## PdBaP (P21/c, no. 14)
r2SCAN results
formation energy from the elements: -1.10 eV atom⁻¹

## antiperovskite SnYb3O
r²SCAN+rVV10 results
formation energy from the elements: -1.84 eV atom⁻¹